First-principles data

According to r2SCAN, hexagonal ThMnCo$_4$ (P$\bar{6}$m2) has a largest atomic moment of 3.21 μB, a magnetisation of 1.19 T, a size of the spin polarisation at Fermi level of 64 % and a lead of parallel spins over the best other order of 62 meV per magnetic atom.
At the r2SCAN level, orthorhombic FeCoP (Pnma) shows a largest atomic moment of 2.15 μB, a magnetisation of 0.78 T, a size of the spin polarisation at Fermi level of 42 % and a lead of parallel spins over the best other order of 33 meV per magnetic atom.
According to r2SCAN, cubic TlRuO$_3$ (Pm$\bar{3}$m) has a largest atomic moment of 1.02 μB, a magnetisation of 0.00 T, a size of the spin polarisation at Fermi level of 0.0 % and a lead of parallel spins over the best other order of -32 meV per magnetic atom.
According to r2SCAN+U, tetragonal KU$_2$O$_6$ (P4/nmm) (remark: the magnetic order is undecided) has a largest atomic moment of 0.90 μB, a magnetisation of 0.08 T and a lead of parallel spins over the best other order of 0.0 meV per magnetic atom.
At the r2SCAN level, cubic MnFe$_2$S$_4$ (Fd$\bar{3}$m) shows a largest atomic moment of 3.74 μB, a magnetisation of 0.45 T, a size of the spin polarisation at Fermi level of 40 % and a lead of parallel spins over the best other order of -222 meV per magnetic atom.